First-principles data

compound	space group	functional	remark	energy relative to the P-1 phase [meV per atom]
monoclinic Al2SiO5	C2/c	PBE	doubtful: it includes the strain energy of another functional's geometry	74.61